Hf3SnO8 in P-43m by r2SCAN+SOC → calculated band gap 4.72 eV
Nb2W3Al in R-3m, same cell size and shape as Nb2V3Al by HSE12s → calculated band gap 0.00 eV